Task: estimate the RPBE result for Sn substituting for Si at the (011) twin boundary in MnP-type NiSi (1.51 solute atoms per nm²) (remark: not checked against measurements).
Answer: E_seg at the most stable site vs. the same site type in bulk NiSi (negative if bound) -0.13 eV